Computed values

P63mc phase of GaN incorporating 2.7×10²¹ Si atoms per cm³ in place of 6.25% of its N atoms, periodically repeated neutral dopants, lattice constants fixed at the undoped r2SCAN values, no SOC
functional: TASK on r2SCAN geometries
remark: not checked against measurements; the valence band edge is ill-defined
theoretical mean energy of the third-lowest majority-spin impurity band in the gap (above the valence band edge): 1.28 eV
theoretical bottom of the third-lowest majority-spin impurity band in the gap (above the valence band edge): 0.66 eV
theoretical top of the third-lowest majority-spin impurity band in the gap (above the valence band edge): 1.84 eV
filling of the third-lowest majority-spin impurity band in the gap: 81 %
share on Si of the third-lowest majority-spin impurity band in the gap: 25 %
share on Si's neighbors of the third-lowest majority-spin impurity band in the gap: 32 %

heavily Ga-doped 4H-SiC (P6_3mc) with 2.78% substitution on the C sublattice (1.3×10²¹ cm⁻³), neutral impurity under periodic boundary conditions, hexagonal-layer site surrounded by 4 Si, site-symmetry group 3m, cell held at the undoped r2SCAN lattice, without spin-orbit coupling
functional: r2SCAN meta-GGA
remark: not checked against measurements; another form is close in energy, and other methods may prefer it; the valence band edge is ill-defined
theoretical mean energy of the third-lowest majority-spin impurity band in the gap (above the valence band edge): 1.01 eV
theoretical bottom of the third-lowest majority-spin impurity band in the gap (above the valence band edge): 0.67 eV
theoretical top of the third-lowest majority-spin impurity band in the gap (above the valence band edge): 1.28 eV
filling of the third-lowest majority-spin impurity band in the gap: 95 %
share on Ga of the third-lowest majority-spin impurity band in the gap: 30 %
share on Ga's neighbors of the third-lowest majority-spin impurity band in the gap: 24 %